formula & case & functional & remark & core-level Mo 3d5/2 binding energy (from the Fermi level, calibrated to one measured line) [eV] & core-level Mo 3d5/2 binding-energy shift (relative to the substrate's own line) [eV] \\
\hline
bare Mo(110) & surface Mo atom (bonded to 10 Mo, and to C of the adsorbate; level with the adsorbate-free surface's top heavy atom; one of 4 alike) beside reacted HfCp2Me2 (split into C11H13Hf (on Mo) and CH3 (on Mo)), coverage 0.89 per nm² & RPBE ΔSCF on r²SCAN+rVV10 geometries & its lab check passed, but had no case like this; other products may be lower & 227.72 & -0.17 \\